Simulation summary

crystal & system & functional & remark & result \\
\hline
a-GaZnO (Ga:Zn = 1:2) & O atom (bonded to 1 Ga and 3 Zn at 1.86 to 2.04 Å), defect-free quenched configuration #4 & HSE06 on r2SCAN geometries & such values missed their lab check; a learned potential made the glass & C_Q(¹⁷O) 2.59 MHz \\
amorphous In-Zn oxide (In:Zn = 5:1) & O atom (bonded to 4 In at 2.10 to 2.29 Å), defect-free, quenched sample 3 & r2SCAN meta-GGA & such values missed their lab check; a learned potential made the glass & C_Q(¹⁷O) 2.62 MHz; quadrupole asymmetry parameter η 0.83 \\
amorphous In-Ga oxide (In:Ga = 2:1) & O atom (bonded to 1 In and 3 Ga; to 1 In and 2 Ga without the defect; 3.24 Å from the defect) at an O vacancy holding one H (charge -1; as H on metal; the missing O was bonded to 2 In and 1 Ga; nearest metals Ga at 1.5 Å, In at 2.0 Å, In at 2.6 Å, In at 3.2 Å and Ga at 3.2 Å) & LAK on r2SCAN geometries & such values missed their lab check; a learned potential made the glass; it may ionize in a larger cell; metals trap two of the electrons, and in HSE06 such forms are almost never as stable as charge +1 & C_Q(¹⁷O) 3.18 MHz \\
amorphous In-Zn oxide (In:Zn = 2:1) & O atom (bonded to 3 In and 1 Zn; 3.91 Å from the defect) at an O vacancy (charge +2; the missing O was bonded to 1 In and 3 Zn; nearest metals Zn at 1.9 Å, Zn at 2.3 Å, Zn at 2.4 Å, In at 2.5 Å and In at 3.3 Å) & HSE06 on r2SCAN geometries & such values missed their lab check; a learned potential made the glass & C_Q(¹⁷O) -2.35 MHz \\
a-GaZnO (Ga:Zn = 5:1) & O atom (bonded to 3 Ga; 3.02 Å from the defect) at an O vacancy with one H 2.4 Å away (charge -1; as H on metal; the missing O was bonded to 3 Ga; the metals nearest to the vacant site are Ga at 1.5 Å, Ga at 1.7 Å, Ga at 2.1 Å, Ga at 3.1 Å and Zn at 3.4 Å) & HSE06 on r2SCAN geometries & such values missed their lab check; a learned potential made the glass; metals trap two of the electrons & C_Q(¹⁷O) 5.21 MHz \\
non-crystalline In–Ga–Zn oxide with [In]:[Ga]:[Zn] = 1:4:1 & O atom (bonded to 3 Ga; 2.34 Å from the defect) at interstitial H (charge -1; as a hydroxyl; nearest metals Ga at 2.4 Å, Zn at 2.4 Å, Ga at 2.5 Å, Ga at 2.5 Å and In at 2.8 Å) & LAK on r2SCAN geometries & such values missed their lab check; a learned potential made the glass; metals trap two of the electrons, and in HSE06 such forms are almost never as stable as charge +1 & C_Q(¹⁷O) 6.00 MHz \\
a-GaZnO (Ga:Zn = 2:1) & O atom (bonded to 2 Ga and 1 Zn; 3.73 Å from the defect) at an O vacancy with one H 2.2 Å away (charge -1; as H on metal; the missing O was bonded to 2 Ga and 1 Zn; the metals nearest to the vacant site are Ga at 1.2 Å, Zn at 1.9 Å, Ga at 2.4 Å, Ga at 2.7 Å and Zn at 3.1 Å) & r2SCAN meta-GGA & such values missed their lab check; a learned potential made the glass; metals trap two of the electrons & C_Q(¹⁷O) 5.00 MHz; quadrupole asymmetry parameter η 0.58 \\
non-crystalline In–Ga–Zn oxide with [In]:[Ga]:[Zn] = 4:2:3 & O atom (bonded to 3 In and 1 Zn; 2.56 Å from the defect) at an O vacancy (charge 0; the missing O was bonded to 1 In, 1 Ga and 2 Zn; nearest metals Ga at 1.5 Å, Zn at 1.7 Å, Zn at 2.1 Å, In at 2.4 Å and Zn at 3.4 Å) & LAK on r2SCAN geometries & such values missed their lab check; a learned potential made the glass & C_Q(¹⁷O) 2.74 MHz \\
a-InGaO (In:Ga = 1:2) & O atom (bonded to 1 In and 2 Ga; 3.16 Å from the defect) at an O vacancy (charge 0; the missing O was bonded to 2 In and 1 Ga; nearest metals Ga at 1.4 Å, In at 2.1 Å, In at 2.5 Å, Ga at 2.9 Å and Ga at 3.3 Å) & r2SCAN meta-GGA & such values missed their lab check; a learned potential made the glass & C_Q(¹⁷O) 5.77 MHz; quadrupole asymmetry parameter η 0.73 \\
amorphous In-Ga oxide (In:Ga = 1:5) & O atom (bonded to 2 In and 2 Ga; 3.05 Å from the defect) at interstitial H (charge -1; as a hydroxyl; nearest metals Ga at 2.4 Å, Ga at 2.7 Å, In at 2.7 Å, Ga at 2.8 Å and In at 3.2 Å) & r2SCAN meta-GGA & such values missed their lab check; a learned potential made the glass; it may ionize in a larger cell; metals trap two of the electrons, and in HSE06 such forms are almost never as stable as charge +1 & C_Q(¹⁷O) 2.91 MHz; quadrupole asymmetry parameter η 0.53 \\
a-InGaO (In:Ga = 1:1) & O atom (bonded to 3 In and 1 Ga; 3.93 Å from the defect) at an O vacancy holding one H (charge -1; as H on metal; the missing O was bonded to 2 In and 1 Ga; nearest metals Ga at 1.5 Å, In at 1.8 Å, In at 2.3 Å, Ga at 3.0 Å and Ga at 3.3 Å) & r2SCAN meta-GGA & such values missed their lab check; a learned potential made the glass; it may ionize in a larger cell; metals trap two of the electrons, and in HSE06 such forms are almost never as stable as charge +1 & C_Q(¹⁷O) 3.10 MHz; quadrupole asymmetry parameter η 0.75 \\
glassy InGaZnO$_4$ & O atom (bonded to 2 In and 2 Zn; 2.70 Å from the defect) at interstitial H (charge -1; as H on metal; nearest metals In at 1.8 Å, In at 2.2 Å, Zn at 2.4 Å, Ga at 3.1 Å and Ga at 3.3 Å) & LAK on r2SCAN geometries & such values missed their lab check; a learned potential made the glass; usually not the lowest form at this charge; includes a lasting rearrangement of the glass & C_Q(¹⁷O) 1.49 MHz \\
a-InZnO (In:Zn = 1:2) & O atom (bonded to 1 In and 3 Zn; 2.90 Å from the defect) (the lower in coupling of 2 such) at an O vacancy holding two H (charge +2; as one H on metal and a hydroxyl; the missing O was bonded to 1 In and 3 Zn; nearest metals Zn at 1.9 Å, Zn at 2.0 Å, In at 2.2 Å, Zn at 2.2 Å and Zn at 2.8 Å) & r2SCAN meta-GGA & such values missed their lab check; a learned potential made the glass; the sign means little, as η is near 1 & C_Q(¹⁷O) -1.50 MHz; quadrupole asymmetry parameter η 0.90 \\
a-GaZnO (Ga:Zn = 1:1) & O atom (bonded to 2 Ga and 2 Zn at 1.88 to 2.12 Å), defect-free quenched configuration #4 & r2SCAN meta-GGA & such values missed their lab check; a learned potential made the glass & C_Q(¹⁷O) 3.59 MHz; quadrupole asymmetry parameter η 0.48 \\
non-crystalline In–Ga–Zn oxide with [In]:[Ga]:[Zn] = 2:3:1 & O atom (bonded to 1 Ga and 2 Zn; 2.91 Å from the defect) at interstitial H (charge -1; as H on metal; nearest metals In at 1.7 Å, Zn at 2.7 Å, Zn at 2.9 Å, Ga at 3.3 Å and Ga at 3.8 Å) & r2SCAN meta-GGA & such values missed their lab check; a learned potential made the glass; usually not the lowest form at this charge; includes a lasting rearrangement of the glass & C_Q(¹⁷O) 3.69 MHz; quadrupole asymmetry parameter η 0.67 \\
non-crystalline In–Ga–Zn oxide with [In]:[Ga]:[Zn] = 2:1:2 & O atom (bonded to 1 Ga and 3 Zn; 2.91 Å from the defect) at an O vacancy with one H 3.5 Å away (charge -1; as H on metal; the missing O was bonded to 1 In, 1 Ga and 1 Zn; the metals nearest to the vacant site are Zn at 1.7 Å, In at 1.9 Å, In at 2.4 Å, Zn at 3.3 Å and In at 3.4 Å) & HSE06 on r2SCAN geometries & such values missed their lab check; a learned potential made the glass; it may ionize in a larger cell; metals trap two of the electrons, and in HSE06 such forms are almost never as stable as charge +1 & C_Q(¹⁷O) -3.30 MHz \\
amorphous In-Ga-Zn oxide (In:Ga:Zn = 3:2:1) & O atom (bonded to 2 In and 2 Ga at 1.86 to 2.18 Å), defect-free, quenched sample 5 & r2SCAN meta-GGA & such values missed their lab check; a learned potential made the glass & C_Q(¹⁷O) -1.94 MHz; quadrupole asymmetry parameter η 0.78 \\
amorphous In-Ga oxide (In:Ga = 3:1) & O atom (neighbours In at 2.02 Å (which has 4 O), In at 2.10 Å (5 O), In at 2.12 Å (6 O); 3.16 Å from the defect) at an O vacancy (charge +2; the missing O was bonded to 2 In and 1 Ga; nearest metals Ga at 2.1 Å, In at 2.5 Å, In at 2.7 Å, In at 3.1 Å and In at 3.2 Å) & r2SCAN meta-GGA & such values missed their lab check; a learned potential made the glass & C_Q(¹⁷O) 3.41 MHz; quadrupole asymmetry parameter η 0.73 \\
non-crystalline In–Ga–Zn oxide with [In]:[Ga]:[Zn] = 5:1:6 & O atom (bonded to 2 In and 2 Zn; 3.40 Å from the defect) at an O vacancy holding one H (charge +1; as H on metal; the missing O was bonded to 2 In and 2 Zn; nearest metals In at 1.8 Å, In at 2.1 Å, Zn at 2.4 Å, Zn at 2.7 Å and Zn at 2.9 Å) & HSE06 on r2SCAN geometries & such values missed their lab check; a learned potential made the glass; includes a lasting rearrangement of the glass & C_Q(¹⁷O) 2.18 MHz \\
non-crystalline In–Ga–Zn oxide with [In]:[Ga]:[Zn] = 3:1:1 & O atom (bonded to 3 In and 1 Ga; 2.49 Å from the defect) at an O vacancy holding two H (charge 0; as two H on metals; the missing O was bonded to 3 In and 1 Zn; nearest metals In at 2.1 Å, In at 2.1 Å, Zn at 2.3 Å, In at 2.5 Å and Zn at 2.9 Å) & LAK on r2SCAN geometries & such values missed their lab check; a learned potential made the glass & C_Q(¹⁷O) 1.67 MHz \\
non-crystalline In–Ga–Zn oxide with [In]:[Ga]:[Zn] = 2:1:3 & O atom (bonded to 2 In and 2 Zn; 3.77 Å from the defect) at interstitial H (charge +1; as a hydroxyl; nearest metals Zn at 2.3 Å, Zn at 2.5 Å, Zn at 2.5 Å, Zn at 2.6 Å and Ga at 2.8 Å) & LAK on r2SCAN geometries & such values missed their lab check; a learned potential made the glass & C_Q(¹⁷O) 3.28 MHz \\
amorphous In-Ga-Zn oxide (In:Ga:Zn = 4:1:1) & O atom (bonded to 2 In and 1 Ga at 1.91 to 2.17 Å), defect-free, quenched sample 5 & r2SCAN meta-GGA & such values missed their lab check; a learned potential made the glass & C_Q(¹⁷O) 3.15 MHz; quadrupole asymmetry parameter η 0.72 \\
amorphous In-Zn oxide (In:Zn = 1:5) & O atom (bonded to 4 Zn; 2.70 Å from the defect) at interstitial H (charge -1; as H on metal; nearest metals Zn at 1.7 Å, Zn at 1.7 Å, Zn at 1.9 Å, Zn at 3.1 Å and Zn at 3.2 Å) & r2SCAN meta-GGA & such values missed their lab check; a learned potential made the glass; usually not the lowest form at this charge; the sign means little, as η is near 1 & C_Q(¹⁷O) 2.42 MHz; quadrupole asymmetry parameter η 0.98 \\
non-crystalline In–Ga–Zn oxide with [In]:[Ga]:[Zn] = 2:1:1 & O atom (bonded to 1 In, 2 Ga and 1 Zn at 1.92 to 2.29 Å), defect-free quenched configuration #8 & HSE06 on r2SCAN geometries & such values missed their lab check; a learned potential made the glass & C_Q(¹⁷O) -1.45 MHz \\